DFT results

crystal; symmetry; case; functional; remark; surface energy [J/m²]
hexagonal InN; -; (10-10) surface, 12.3 Å slab; PBE; -; 1.18
tetragonal FeMnCaP2; I-4m2, tetragonal; (100) surface, 3.8 Å slab; PET-OMat-S (machine-learned potential); -; 1.47
hexagonal NiFe; P-6m2, hexagonal; (11-20) surface, 6.3 Å slab; PBE; -; 2.18
tetragonal SnTi2N3Br; P4/mmm, tetragonal; (110) surface, 10.8 Å slab; PET-OMat-S (machine-learned potential); -; -0.30
orthorhombic FeS2; -; (001) surface, 8.5 Å slab; LDA; doubtful: it includes the strain energy of another functional's geometry; 1.86
delafossite RhCuO2; R-3m, rhombohedral; (11-20) surface, 7.7 Å slab; PW91; doubtful: it includes the strain energy of another functional's geometry; 1.41
monoclinic ordered Ga0.2Al0.8As; Cm, monoclinic; (010) surface, 8.0 Å slab; r2SCAN; -; 0.82
orthorhombic B3SbAs2; Imm2, orthorhombic; (010) surface, 15.7 Å slab; PET-OMat-S (machine-learned potential); -; 1.48